## MoBiAs (#12)
GGA-PBEsol results
E_form: 0.13 eV atom⁻¹

## Mg2Ga (#129)
vdW-DF3-opt2 results
E_form: -0.12 eV atom⁻¹
expt.: Mg2Ga (P-62c): formation enthalpy = -27.2 kJ/mol (derived from measured fusion and liquid mixing enthalpies, fusion and mixing calorimetry)